First-principles data

hybrid DFT (HSE06) predicts that a (10-10)-oriented surface of copper iron aluminum oxide Cu2FeAlO4 (space group P-3m1, trigonal) (film thickness 9.8 Å) (remark: doubtful: this k-mesh is coarse for a metal) has an electron affinity of 4.24 eV.
optPBE-vdW gives a sheet of Se2 Te1 (space group R-3m, rhombohedral) (thickness of 3 layers) an electron affinity of 5.51 eV.